{"compound": "(011)-oriented La₄Sc₄PS₁₀Cl surface", "space_group": "P1, #1", "method": "r²SCAN", "surface energy [J/m2]": 0.7}